Calculated properties

Ca6Ge2ON [Fm-3m]
functional: r2SCAN meta-GGA
bulk modulus: 63 GPa

pyrochlore In2Ir2O7
functional: r2SCAN meta-GGA
interband ε2 (0.5 eV): 25
interband ε2 (0.75 eV): 10
interband ε2 (1 eV): 4.9
interband ε2 (1.25 eV): 1.2
interband ε2 (1.5 eV): 0.12
interband ε2 (2 eV): 0.09

CsBa2LaBr8 [Pmmm]
functional: r²SCAN+rVV10
nearest neighbours (La–Br): 3.02 Å
nearest neighbours (Ba–Br): 3.19 Å
nearest neighbours (Cs–Br): 3.43 Å

ScNi5 [Cmmm]
functional: r2SCAN meta-GGA
mean Bader basin volume (Sc): 9.2 Å³
mean Bader basin volume (Ni): 12.3 Å³